Within EAM (force field), Fe8Co3Pt2Ni3 (Amm2) is found to have a bulk modulus of 152 GPa.
Within SOGGA, FePt9Cu2 (P4/mmm) is found to have a net moment of 0.3 μB per atom.
PtSi2 (C2/m) was studied in r2SCAN, where its energy of formation equals -0.3 eV per atom.
Sc5Pt4Hg (P4/mmm) was studied in r2SCAN, where its volume equals 18 Å³ per atom.
Within HSE06+D3(BJ), C10H4P2S2 (P2_1/c) (remark: doubtful: it includes the strain energy of another functional's geometry) is found to have an energy of formation of 0.4 eV per atom.
Within r2SCAN+D3(BJ), CSe2 (carbon diselenide) (P4_2/mnm) (under 3 GPa pressure) (remark: doubtful) is found to have a hole mass (harmonic mean over directions) of 0.537 m_e.
wurtzite CdO (P63mc) (started as wurtzite) was studied in SevenNet-l3i5 (machine-learned potential), where its bulk modulus equals 99 GPa. Experimentally, CdO (halite, Fm-3m) has a bulk modulus of 148 GPa (static compression).
Within MACE-MPA-0 (machine-learned potential), Li2AgAsI6 (R-3) is found to have a lowest optical phonon at the zone centre (negative if imaginary) of 25.28 cm⁻¹.
Within r2SCAN, AgZnIn2 (R-3m) (-2.4% biaxial strain in the (0001) plane) is found to have a volume of 20 Å³ per atom.
Within r2SCAN, FeCoNi14 (Amm2) is found to have a lattice constant a of 8.074 Å, a lattice constant b of 4.925 Å, a lattice constant c of 8.553 Å, a density of 9.143 g/cm³ and a mean distance to the nearest neighbour of 2.455 Å.
Within r2SCAN, Y6CuAuAl4 (I4/mmm) is found to have a density of 5.399 g/cm³, a mean distance to the nearest neighbour of 3.094 Å, a lattice constant a of 4.947 Å, a lattice constant c of 22.67 Å and a mean distance from the Y site to its first shell of neighbours of 3.267 Å.
Within RPA@PBEsol, Mn2GeAl (P4/mmm) (remark: doubtful: it includes the strain energy of another functional's geometry) is found to have an energy of formation of -0.1 eV per atom.
Ba4AsS3 (Pm-3m) was studied in LDA, where its density of states within about 0.2 eV of the Fermi level equals 0.520 states/eV per atom.
Within MS-B86bl, Zr3Nb3N4O6 (Amm2) (remark: doubtful: the average over energy may be far from the value at the Fermi level itself, and can even change the other way) is found to have a density of states within about 0.4 eV of the Fermi level of 0.344 states/eV per atom.
ZrPd2NiSi4 (Pm) was studied in r2SCAN, where its theoretical band gap equals 0.0 eV.
ScIn3AlN5 (Imm2) (+2% (001) biaxial strain) was studied in LDA, where its theoretical band gap equals 0.7 eV.
Rh3Ru5 (P2/m) was studied in r2SCAN, where its volume equals 14 Å³ per atom.
Ga4AlBN6 (R3) was studied in r2SCAN, where its lattice constant a equals 5.320 Å, its lattice constant c equals 14.98 Å, its density equals 5.435 g/cm³ and its mean distance to the nearest neighbour equals 1.783 Å.
Within HSE06, CsMnBr3 (cesium manganese bromide) (P6_3/mmc) (+2% (0001) biaxial strain) (remark: not the ground state) is found to have a net moment of 1.0 μB per atom.
Within PBEsol, MgZnMo2N4 (P-3m1) (-3.6% strain applied along the [0001] axis) is found to have a theoretical band gap of 0.5 eV.
Within HSE06, Ag4Sn (C2/m) is found to have a volume of 19 Å³ per atom.
Rb3NiO2 (P4_2/mnm) (+2.25% strain along [110], no Poisson relaxation) was studied in HSE06, where its largest spin moment on one atom equals 0.951 μB.
Within HSE06, LaCoIn6 (P4/mmm) is found to have a bulk modulus of 66 GPa.
Within PET-OMat-S (machine-learned potential), TiTaNbN3 (P3m1) is found to have a volume of 11 Å³ per atom.